{"formula": "trigonal HfTi2N3", "sg": "#164", "case": "neutral N-site vacancy (V_N) (next to 3 Hf and 3 Ti), 24-atom supercell, referenced to the pure elements", "xc": "PBE", "remark": "doubtful: it includes the strain energy of another functional's geometry", "E_f [eV]": 2.88}
{"formula": "triclinic In4GaAlP6", "sg": "#1", "case": "neutral H in an interstitial position (H_i), 36-atom supercell, referenced to the pure elements", "xc": "PBEsol", "remark": "doubtful", "E_f [eV]": 1.42}